Pd4PtS in C2/m | PBEsol | mean density of states in a window of roughly ±0.2 eV centred on E_F 0.828 states/eV per atom
GeZrTi2O8 in P422 | r²SCAN | crystal density 5.397 g/cm3 | nearest-neighbor distance averaged over all atoms 1.922 Å | a-axis length 4.967 Å | unit cell dimension c 4.835 Å | mean Ge-site bond distance (CN = 8) 2.095 Å
MgCd2Sn2Se5 in R-3m, R-3m order with 20% unlike pairs | r²SCAN | crystal density 6.037 g/cm3 | nearest-neighbor distance averaged over all atoms 2.871 Å | a-axis length 4.086 Å | unit cell dimension c 100.6 Å
Ti2Co3NiAl10 in Amm2 | MACE-MPA-0 (machine-learned potential) | mean atomic volume 14 A^3/atom